Q: What does scalar-relativistic PBE0 give for an isolated neutral Al–Cr atom pair (most stable electronic state found, E = 0 for the dissociated atoms) (remark: not checked against measurements)?
A: The interaction energy (0.15 Å apart) is 10730.1 eV, the interaction energy (0.2 Å apart) is 6125.7 eV, the interaction energy (0.25 Å apart) is 3877.2 eV, the interaction energy (0.3 Å apart) is 2639.3 eV, the interaction energy (0.35 Å apart) is 1792.4 eV and the interaction energy (0.4 Å apart) is 1246.1 eV.